Computed values

Within r2SCAN+U, CoMnF8 (C2/m) is found to have a mass density of 3.80 g/cm³.
Within r²SCAN, MoP2 (C2/m) is found to have a ΔE_f of -0.52 eV atom⁻¹.